Computed values

- rhombohedral InAlO3 in R3m, -3.6% equibiaxial strain in (11-20): WC calculated band gap 2.25 eV
- orthorhombic Ba2CuO3 in Immm, +0.5% [001] uniaxial strain: HSE06 volume per atom 17.0 Å^3/atom
- tetragonal Ti2MnTl in P4/mmm: WC density of states within about 0.4 eV of the Fermi energy 0.681 states/eV per atom
- CdPtNiPb in F-43m: r²SCAN density of states within about 0.2 eV of the Fermi energy 0.496 states/eV per atom, Fermi velocity averaged over the Fermi surface 5.987 10⁵ m/s